Simulation summary

Hf4CuP (101) surface [P4/mcc], t_film = 8.1 Å by DFT-PBEsol -> WF 3.69 eV
Ga2BAs2Sb [Cm], C substituting for B, 1 in 5 by DFT-PBEsol -> substitutional energy 2.62 eV